First-principles data

* AlN (aluminium nitride), Zr_Al-Hf_Al, charge -1, spin 1/2, about Cs symmetry, nucleus: N with 3 Al at 1.87 to 1.88 Å, 1 Hf at 2.14 Å and 1 Zr at 2.67 Å, 2.67 Å from the atom with the most spin: DD-PBE0 on HSE06 geometries isotropic ¹⁴N hyperfine coupling a 0.83 MHz, axial ¹⁴N hyperfine coupling b (A∥ = a + 2b) 1.64 MHz, quadrupole coupling eQVzz/h of ¹⁴N -1.06 MHz, net spin on the atom (in its Voronoi cell) 0.053 electrons